Calculated properties

Q: What does r²SCAN+rVV10 give for the band of the Mg-O stretch of OH2 bonded to Mg (one mode per cell) at the reacting site before the step Mg-O-H* + Hf(NMe2)4 → Mg-O-Hf(NMe2)3* + HNMe2 (earlier: MgCp2 binds at O-H and loses Cp as CpH, then H2O replaces the grafted group's Cp with OH, releasing CpH) on alpha-cristobalite SiO2 (101) surface carrying 4.9 × 10¹⁴ single silanols/cm² (cell area 1.6 nm²) (remark: such values missed their lab check in r2SCAN+rVV10; other bonds also changed, which the equation doesn't show; less sure, as it couples to atoms that were held)?
A: The harmonic vibrational frequency is 444 cm-1 and the harmonic freq. (deuterated, H → D) is 433 cm-1.